Simulation summary

Compound	System	Theory	Remark	Result
amorphous InGaZnO4 with a low mass density of 4.75 g cm⁻³	O atom (bonded to 3 In; 3.35 Å from the defect) at interstitial H (charge -1; as a hydroxyl; nearest metals Zn at 2.5 Å, In at 2.7 Å, In at 2.7 Å, Ga at 2.9 Å and Ga at 3.6 Å)	LAK on r²SCAN geometries	such values missed their lab check; a learned potential made the glass; it may ionize in a larger cell; metals trap two of the electrons, and in HSE06 such forms are almost never as stable as charge +1	C_Q(¹⁷O) 5.17 MHz
amorphous indium gallium oxide with an atomic In:Ga ratio of 1:1	O atom (bonded to 3 Ga; 3.50 Å from the defect) at interstitial H (charge +1; as a hydroxyl; nearest metals Ga at 2.4 Å, In at 2.7 Å, In at 2.8 Å, Ga at 3.1 Å and Ga at 3.3 Å)	DFT (r2SCAN)	such values missed their lab check; a learned potential made the glass	C_Q(¹⁷O) 5.94 MHz; electric-field-gradient (EFG) asymmetry η 0.22